First-principles data

amorphous In-Ga-Zn oxide (In:Ga:Zn = 3:1:1), O atom (bonded to 1 In and 2 Ga; 2.60 Å from the defect) at an O vacancy with one H 2.8 Å away (charge -1; as H on metal; the missing O was bonded to 3 In and 1 Ga; the metals nearest to the vacant site are Ga at 1.4 Å, In at 2.0 Å, In at 2.5 Å, In at 3.6 Å and Ga at 3.9 Å)
functional: r2SCAN meta-GGA
remark: such values missed their lab check; a learned potential made the glass; metals trap two of the electrons, and in HSE06 such forms are almost never as stable as charge +1
NQCC C_Q for ¹⁷O: 6.19 MHz
asymmetry ηQ of the quadrupole coupling tensor: 0.41

gas-phase ion-pair formation e⁻ + Mo(NMe2)3 → Mo(NMe2)2⁻ + NMe2⁺ (rearranged) + e⁻
functional: ωB97M-V//ωB97X-D3(BJ)
remark: not checked against measurements
0 K thermochemical threshold energy: 8.30 eV

Si(100)-(2×1):H with one H per dimer Si atom, one impact of a neutral 5 eV H atom, incident along the normal, on a line that passes 1.92 Å from Si 1.2 Å below the top and 0.14 Å from Si 2.5 Å below the top, slab at 0 K, depths below the host's highest atom, negative above it
functional: r²SCAN molecular dynamics
remark: one trajectory, not a mean
ΔE_pot at 0.3 fs: -0.05 eV
ΔE_pot at 2.3 fs: -0.08 eV
ΔE_pot at 4.3 fs: -0.14 eV
ΔE_pot at 6.3 fs: -0.23 eV
ΔE_pot at 8.3 fs: -0.39 eV
ΔE_pot at 10.3 fs: -0.41 eV

reactant-side complex (gas-phase ligand exchange, W(CH₃)F₅ + Al(CH₃)₃ → W(CH₃)₂F₄ + Al(CH₃)₂F), singlet
functional: ωB97X-D3(BJ)
W–F distance (bond broken in the reaction): 1.93 Å
MBO(W–F) for the bond broken during the reaction: 0.74
Al–C distance (bond broken in the reaction): 1.97 Å
MBO(Al–C) for the bond broken during the reaction: 1.03
separation of the tungsten and carbon atoms between which the reaction forms a bond: 4.00 Å
MBO(W–C) for the bond formed during the reaction: 0.02

Al4Sb3As (P-43m), Cr on Al's site, an ordered alloy
functional: DD-RSH-CAM
remark: spin-orbit coupling matters here, and is left out; less sure for a partly filled d or f shell; this method missed its lab check
E(0/1-) - E_VBM: 0.49 eV
E_CBM - E(0/1-): 0.98 eV

wurtzite Al₀.₆₇Sc₀.₃₃N(0001) film sandwiched between two Pt(111) electrodes under short-circuit boundary conditions, 8 cation planes thick, ordered alloy with zigzag chains of the rarer cation, fcc Pt strained to fit the film, abrupt single-domain model, with Hf in place of all the outermost cations at its top interface, at the bottom electrode
functional: spin-polarized r²SCAN+rVV10 on geometries relaxed without spin
remark: the same calculation in r2SCAN+rVV10 missed its lab check; includes any change in the interface's bonding
Φn(P away from electrode) − Φn(P toward electrode): -0.33 eV

elementary step PFO* + * → PF* + O* on Rh(100)
functional: optB88-vdW//rev-vdW-DF2
remark: the same calculation in rev-vdW-DF2 missed its lab check
Ea from the adsorbed reactant: 1.20 eV

adsorbate-free β-Ga₂O₃(010), O atom (in O2; bonded to O, and to Ga of the surface; accepting an H bond from O; one of 2 alike) of reacted H2O2 (split into O2 (on Ga) and 2 × H (on O)), coverage 0.73 per nm²
functional: r²SCAN ΔSCF on r²SCAN+rVV10 geometries
remark: not checked against measurements; the surface is metastable, as it has a lower form; other products may be lower; less sure, as electrons probably drifted into a level that the hole pulls down
O 1s core-level shift with respect to O bound to H and another O in gaseous H₂O₂: -3.30 eV
final-state (core-hole screening) contribution to ΔEB(O 1s), ref. O bonded to H and O in gaseous H₂O₂: -3.05 eV

elementary step Si₃H₈* → SiH₃SiH₂* + SiH₃* on CoSi(100) (Co/Si termination) precovered with 2.6 acetylacetonate per nm², 1.56 nm² cell, acac: acetylacetonate
functional: rev-vdW-DF2
remark: not checked against measurements; an adsorbate has partly split; it may split as it lands
reaction energy with each species adsorbed separately: 0.21 eV

amorphous oxide of In and Ga in the atomic ratio 1:2, O atom (bonded to 2 In and 2 Ga at 1.91 to 2.48 Å), defect-free, quenched sample 7
functional: r2SCAN meta-GGA
remark: such values missed their lab check; a learned potential made the glass
NQCC C_Q for ¹⁷O: 3.23 MHz
asymmetry ηQ of the quadrupole coupling tensor: 0.73

near-interface Ga dangling bond with three N back-bonds at SiO₂ on both polar faces of GaN, 0.7 Å into the GaN from interface 1, the Ga face, (0001), of GaN against SiO2, total charge 0, reaction: among the atoms of Ga• + H2S, a step that breaks Ga-O, Ga-O and S-H and forms Ga-H and Ga-S
functional: HISS
remark: one path at one site in one model; a more direct path may be much lower; the top is that of the reactants' approach, before the bond breaks; more than one step, with one saddle converged; not checked against measurements
forward energy barrier: 0.57 eV
activation energy of the reverse reaction: 1.88 eV

splitting of SiH₃CH₃* into CH₃* and SiH₃* on the silicon-terminated (111) face of NiSi₂ already carrying 9.5 adsorbed chlorine atoms per square nanometer, 1.15 nm² cell
functional: rev-vdW-DF2
remark: this method missed its lab check on clean surfaces' barriers; the surface itself rearranges; the barrier may be too high, as the path starts above the reactants' lowest state; the layer rearranges into a higher form than its reference, and a lower one may exist
Ea from the adsorbed reactant: 3.04 eV

the reaction CH2NCH2* → CH2NCH* + H* on Al/Cu-terminated η2-CuAl(001) (axes b < c < a)
functional: r²SCAN+rVV10//rev-vdW-DF2
remark: not checked against measurements
reaction energy with each species adsorbed separately: 0.57 eV

HfO₂/GaN(0001) interface with a nearby oxygen vacancy, 1.5 Å into the amorphous HfO2 from interface 2, the N face, (000-1), of GaN against HfO2, at a site bonded to 3 Hf
functional: HSE06 hybrid DFT
remark: one site in one model
net magnetic moment (spin only) in charge state -1: 1 Bohr magnetons
shortest Hf–Hf internuclear distance across the vacancy with defect charge q = -1: 2.97 Å
peak single-atom spin from Hirshfeld population analysis, on Hf, in the -1 charge state: 0.46 Bohr magnetons

amorphous In-Zn oxide (In:Zn = 1:3), O atom (bonded to 3 In and 2 Zn; 3.06 Å from the defect) at an O vacancy holding one H (charge -1; as H on metal; the missing O was bonded to 1 In and 3 Zn; nearest metals Zn at 1.9 Å, Zn at 2.1 Å, Zn at 2.1 Å, In at 2.2 Å and Zn at 3.1 Å)
functional: LAK on r²SCAN geometries
remark: such values missed their lab check; a learned potential made the glass; it may ionize in a larger cell; metals trap two of the electrons, and in HSE06 such forms are almost never as stable as charge +1
NQCC C_Q for ¹⁷O: 1.70 MHz

the aqueous cleavage of the Sn-O bond of Sn(OH)3-OZn(OH)(H2O)2 (a cluster model of an oxide of In, Ga, Zn or Sn, such as IGZO or ITO) by acid hydrolysis with H3O⁺, 3 further explicit waters, etchant at 1 mol/L, hydrolysis
functional: PBE0-D3(BJ)/SMD//B3LYP-D4
remark: this method missed its lab check; includes the metal's uptake of water; the metal may hold too few waters; forms with a further bridge, which can be much lower, were left out
Gibbs free energy of the reactant complex relative to the separated reactants at 25 °C: -116.6 kJ/mol
Gibbs energy of the transition state relative to the separated reactants (Sn-O breaking and H transfer, 25 °C): -72.6 kJ/mol
free energy of the product complex with respect to the isolated reactants at 25 °C: -99.1 kJ/mol

bixbyite indium sesquioxide, O-site Br (BrO), charge +2, spin 1/2, about C1 symmetry, nucleus: O with 4 In at 2.27 to 2.54 Å and 1 Br at 2.36 Å, with the most spin
functional: HSE06 hybrid DFT
¹⁷O hyperfine coupling (Axx + Ayy + Azz)/3: -66.6 MHz
anisotropic ¹⁷O hyperfine coupling constant b (A∥ = a + 2b): -99.7 MHz
CQ(¹⁷O): -10.5 MHz
asymmetry of the EFG tensor: 0.05
spin density integrated over the atom's Voronoi cell: 0.625 electrons
site-projected net spin of s character (PAW sphere): 0.013 electrons

amorphous oxide of In and Zn in the atomic ratio 1:5, Zn atom (bonded to 3 O; to 4 O without the defect; 2.29 Å from the defect) at an O vacancy holding two H (charge 0; as two H on metals; the missing O was bonded to 4 Zn; nearest metals Zn at 1.7 Å, Zn at 2.0 Å, Zn at 2.1 Å, Zn at 2.6 Å and In at 3.1 Å)
functional: HSE06 on r²SCAN geometries
remark: such values missed their lab check; a learned potential made the glass
zinc-67 quadrupolar coupling C_Q: 49.7 MHz

RhSi (P213), B20 structure, in tension along [110], other stresses relaxed
functional: r2SCAN meta-GGA
true tensile stress σ at ε = 1%: 2.51 GPa
true tensile stress σ at ε = 2.5%: 5.97 GPa
true tensile stress σ at ε = 5%: 10.9 GPa
true tensile stress σ at ε = 7.5%: 14.6 GPa
true tensile stress σ at ε = 10%: 17.4 GPa
true tensile stress σ at ε = 10.8%: 17.8 GPa

4H-silicon carbide (P6₃mc), Si-site Ru (RuSi), on the hexagonal site of Si, net spin 1 μB at charge +1 and 0 μB at charge 0
functional: r2SCAN meta-GGA
remark: such energies were too low in their lab check
vertical emission energy for radiative electron capture at charge state +1: 1.92 eV
vertical optical ionization energy, electron to the conduction band, initial charge state 0: 2.37 eV
vertical emission energy for radiative capture of a hole by the defect in charge state 0: 0.24 eV
vertical photoionisation energy for hole release from charge state +1: 0.69 eV

gas-phase dissociation Hf(NMe2)3(NSi2H6)⁻ → Hf(NMe2)2(NSi2H6)⁻ + NMe2
functional: ωB97M-V//ωB97X-D3(BJ)
remark: not checked against measurements; the ion is at best metastable
dissociation energy at 0 K: 3.28 eV

bare (111)-oriented silver surface, C atom (in CH3; bonded to 3 H, and to Ag of the surface) of the adsorbed product of the step AlMe3 → AlMe2* + Me*, coverage 0.87 per nm²
functional: r²SCAN+rVV10
remark: the product may have lower forms
bond distance R(C–H): 1.09 Å
d(C–Ag_surf): 2.18 Å
height h above the top non-H atom of the adsorbate-free slab: 2.3 Å

Si–Si bond oxidation in SiH₂F-SiH₃ (Si cluster model) by aqueous HO₂⁻, 3 further explicit waters, etchant at 1 mol/L, an alternative to the lowest path found, multistep oxidation
functional: DLPNO-CCSD(T)/CBS//B3LYP-D4 plus ωB97M-V/SMD solvation
remark: this method missed its lab check; rough, as a constrained structure stands in for a saddle
Δ‡G at 25 °C (greatest increase from the reactants or any preceding local minimum): 21.1 kJ/mol

amorphous mixed oxide of indium, gallium and zinc in the atomic proportions 4:1:1, metal with the most spin at an O vacancy holding one H (charge 0; with one electron trapped on metals)
functional: LAK on r²SCAN geometries
remark: not checked against measurements; a learned potential made the glass; the isotropic part lacks core polarization; such forms are almost never the stable ones; most sites may ionize in a larger cell; some sites aren't minima in HSE06; some sites ionize in HSE06; some sites have a separate and much higher structure than the next lower charge's
site-averaged isotropic hyperfine coupling constant of ⁶⁹Ga over 5 sites where that is Ga: 1472 MHz
lowest isotropic hyperfine coupling of gallium-69 over 5 sites where that is Ga: 1034 MHz
highest isotropic hyperfine constant a_iso for ⁶⁹Ga of 5 sites where that is Ga: 2194 MHz
1σ scatter of the gallium-69 isotropic hyperfine interaction over 5 sites where that metal is Ga: 534 MHz